First-principles data

1. Hf2Nb2B3 (hafnium niobium boride) (C2/m, #12), (001)-plane biaxial strain: +2%, cell clamped out of plane: r2SCAN average distance from each atom to its closest neighbor 2.304 angstrom, shortest B nearest-neighbour distance 2.263 angstrom, longest B bond length in the first coordination shell 2.472 angstrom
2. Ti2Sn intermetallic (P6_3/mmc, #194), +2.4% shear deformation between [1-100] and [0001]: r2SCAN average distance from each atom to its closest neighbor 2.757 angstrom, shortest Ti nearest-neighbour distance 2.731 angstrom, longest Ti bond length in the first coordination shell 3.102 angstrom
3. vanadium(III) bromide (C2/m, #12), in the unit cell of VCl3: r2SCAN+D3(BJ) average distance from each atom to its closest neighbor 2.476 angstrom, average distance from the Br site to its 2 nearest neighbors 2.480 angstrom
4. Bi4Sb3Se (Pm, #6), in the unit cell of Bi4As3Se: PBEsol average distance from each atom to its closest neighbor 2.986 angstrom, average distance from the Sb site to its 6 nearest neighbors 3.014 angstrom
5. HfTiSSe2Te (Pm, #6): r2SCAN+D3(BJ) (remark: doubtful: the cell's symmetry or starting geometry may have kept it from a lower structure) average distance from each atom to its closest neighbor 2.561 angstrom, shortest Hf nearest-neighbour distance 2.506 angstrom, longest Hf bond length in the first coordination shell 2.867 angstrom
6. Zn2LaSi2 (zinc lanthanum silicide) (P4/mmm, #123), in the unit cell of Mg2LaSi2: r2SCAN average distance from each atom to its closest neighbor 2.719 angstrom, average distance from the Zn site to its 8 nearest neighbors 2.899 angstrom
7. Au2CdPbS3Te (Cm, #8), in the unit cell of Ag2CdPbS3Te: PBEsol (remark: doubtful: a control may not isolate what it is meant to, or may not be quite as described) average distance from each atom to its closest neighbor 2.451 angstrom, average distance from the Au site to its 4 nearest neighbors 2.613 angstrom
8. BiOF (R-3m), +3% shear strain between [1-100] and [0001]: HSE06+D3 average distance from each atom to its closest neighbor 2.299 angstrom, shortest F nearest-neighbour distance 2.478 angstrom, longest F bond length in the first coordination shell 3.037 angstrom
9. Pb2SnNb3O9 (lead tin niobium oxide) (Cmmm, #65), +3.38% shear deformation between [100] and [001]: r2SCAN average distance from each atom to its closest neighbor 2.186 angstrom, shortest Sn nearest-neighbour distance 2.834 angstrom, longest Sn bond length in the first coordination shell 2.900 angstrom
10. T′-La2CuO4 (I4/mmm), +1.8% shear strain between [001] and [110]: r2SCAN average distance from each atom to its closest neighbor 2.208 angstrom, shortest O nearest-neighbour distance 1.996 angstrom, longest O bond length in the first coordination shell 2.375 angstrom
11. ScHfAu4 intermetallic (C2/m, #12), +4.5% shear deformation between [001] and [010]: r2SCAN average distance from each atom to its closest neighbor 2.836 angstrom, shortest Hf nearest-neighbour distance 2.831 angstrom, longest Hf bond length in the first coordination shell 2.923 angstrom
12. hexagonal cadmium selenide, +6.75% shear deformation between [0001] and [11-20]: HSE06 average distance from each atom to its closest neighbor 2.654 angstrom, shortest Se nearest-neighbour distance 2.654 angstrom, longest Se bond length in the first coordination shell 2.669 angstrom
13. TiNbMo2O6 (titanium niobium molybdenum oxide) (R3, #146), in the unit cell of TiVMo2O6: r2SCAN average distance from each atom to its closest neighbor 1.991 angstrom, average distance from the Nb site to its 6 nearest neighbors 2.115 angstrom
14. NbSnSe4 (niobium tin selenide), two-dimensional structure, strained +3% along both in-plane axes: r2SCAN average distance from each atom to its closest neighbor 2.644 angstrom, separation of the outermost nuclei along the surface normal 3.000 angstrom, shortest Sn nearest-neighbour distance 2.761 angstrom, longest Sn bond length in the first coordination shell 2.820 angstrom
15. Mg2Y3Al (P-3m1), on the lattice of Mg2Y3In: r2SCAN average distance from each atom to its closest neighbor 3.248 angstrom, average distance from the Al site to its 8 nearest neighbors 3.258 angstrom
16. La2Cu2AlInGa4 (Pmm2, #25), (100)-plane biaxial strain: +1.5%, cell clamped out of plane: r2SCAN average distance from each atom to its closest neighbor 2.631 angstrom, shortest Ga nearest-neighbour distance 2.431 angstrom, longest Ga bond length in the first coordination shell 3.068 angstrom